Task: estimate the PBEsol+D3(BJ) result for CdLi$_2$SiTe$_4$ (space group I$\bar{4}$2m, No. 121).
Answer: B$_0$ 38 GPa

Q: What does PET-OMAD-S (machine-learned potential) give for Ga$_3$Ag$_4$CdSr$_2$ (space group P$\bar{4}$m2, No. 115)?
A: The B$_0$ is 58 GPa.

Q: What does DFT-PBEsol give for Ti$_4$ZrN$_5$ (space group I4/mmm, No. 139)?
A: The B$_0$ is 285 GPa.

Task: estimate the MACE-MPA-0 (machine-learned potential) result for Y$_3$Mg$_5$ (space group I4/mmm, No. 139).
Answer: B$_0$ 42 GPa

Q: What does SevenNet-l3i5+D3(BJ) (machine-learned potential) give for Bi$_2$Mg$_3$S$_2$Cl$_8$ (space group C2/m, No. 12)?
A: The B$_0$ is 31 GPa.

Q: What does AM05 give for silver aluminum selenide (space group P4$_2$/m, No. 84)?
A: The B$_0$ is 9 GPa.

Q: What does DFT-r2SCAN give for Ge$_2$SnSiO$_8$ (space group Pmmm, No. 47)?
A: The B$_0$ is 253 GPa.

Q: What does HSEsol give for Al$_4$Ru$_5$Nb (space group P4/mmm, No. 123)?
A: The B$_0$ is 243 GPa.

Q: What does PET-MAD-S 1.6 (machine-learned potential) give for W$_5$NbTa$_2$ (space group Cmmm, No. 65)?
A: The B$_0$ is 192 GPa.

Task: estimate the MEAM (force field) result for Fe2Mn (space group C2/m).
Answer: B$_0$ 148 GPa

Task: estimate the DFT-r2SCAN result for ThK$_4$S$_4$ (space group C2/m, No. 12).
Answer: B$_0$ 22 GPa

Q: What does PET-OMat-S (machine-learned potential) give for Al$_3$Ni$_2$Co$_3$Ti$_2$ (space group P4mm, No. 99)?
A: The B$_0$ is 159 GPa.

Q: What does DFT-HSE06 give for Al$_3$RhHg$_2$ (space group R$\bar{3}$m, No. 166) (at 10 GPa)?
A: The B$_0$ is 145 GPa.

Task: estimate the PET-OMat-S (machine-learned potential) result for LaRu2In2B (space group P4/mmm).
Answer: B$_0$ 121 GPa

Task: estimate the DFT-PBEsol result for Co$_6$TiGe$_6$ (space group P6/mmm, No. 191).
Answer: B$_0$ 194 GPa

Task: estimate the MACE-MPA-0 (machine-learned potential) result for GaIn$_6$As$_7$ (space group R3, No. 146).
Answer: B$_0$ 53 GPa